Computed values

Within DFT-HSE06, AuCrS2 (#166) (biaxially strained by -1% in the (10-10) plane) is found to have a calculated VBM–CBM gap of 1.8 eV.
Within PET-OMAD-S (machine-learned potential), Ta3VC2 (#6) is found to have a formation energy of -0.6 eV atom⁻¹.
InGaP2O8 (#5) was studied in DFT-HSE06, where its average distance from the In site to its 4 nearest neighbors equals 2.026 Å.
Ir3Ga2Al (#123) (biaxially strained by -0.75% in the (001) plane) was studied in DFT-HSE06 (remark: without LO-TO splitting), where its maximum zone-center phonon frequency (no LO-TO splitting) equals 394 cm⁻¹.